First-principles data

formula & space group & case & theory & remark & result \\
\hline
MgTe & F-43m & -1% uniaxial strain along [110] & r²SCAN & - & strain energy 0.416 meV per atom; applied uniaxial stress (σ > 0 for tension) -0.395 GPa \\
Ni2CuAl3 & P-3m1 & on the lattice of Pd2CuAl3 & PBEsol+DMFT & - & maximum dynamically screened moment of a d shell in the paramagnetic state 0.034 μB; largest equal-time local magnetic moment of any d shell 0.941 μB; quasiparticle mass enhancement 1.136 \\
ordered Cd$_{0.2}$Zn$_{0.8}$S$_{0.6}$Te$_{0.4}$ & R3m & under 1 GPa & r²SCAN & without LO-TO splitting & highest Γ-point phonon frequency 337 cm-1 \\
AlAsGa$_2$Sb$_2$ & Imm2 & - & PET-OMAD-S (machine-learned potential) & - & cell volume per atom 27 A^3/atom \\
Mg2Hg2SeTe3 & P-4m2 & - & PET-OMat-S (machine-learned potential) & - & formation enthalpy -0.5 eV atom⁻¹ \\
AgGaHg$_2$Te$_4$ & I-42m & - & PET-OMAD-S (machine-learned potential) & - & bulk elastic modulus 44 GPa \\
Au$_2$Pt$_3$ & R-3m & applied [11-20]–[0001] shear of +4.5% & PBEsol & - & electronic density of states near the Fermi level (within about 0.2 eV) 0.982 states/eV per atom; strain energy 3.339 meV per atom; shear stress component 1.526 GPa \\
GeMoSi$_3$V & Cm & (100) in-plane biaxial strain of +4.5%, no out-of-plane cell relaxation & optB88-vdW & - & electronic density of states near the Fermi level (within about 0.2 eV) 0.402 states/eV per atom \\